DFT results

Formula; Symmetry; Case; Theory; Result
zinc germanium nitride; P3m1, trigonal; biaxial ε∥ = +2.4%, (10-10) plane; PBE; "energy difference ΔE with respect to the unstrained lattice 11.55 meV atom⁻¹; ⟨σ∥⟩ (tension positive) 6.298 GPa"
CuO3SSc2; P-6m2, hexagonal; -; PBE; near-Fermi-level density of states (DOS, window half-width ≈ 0.2 eV) 0.357 states/eV per atom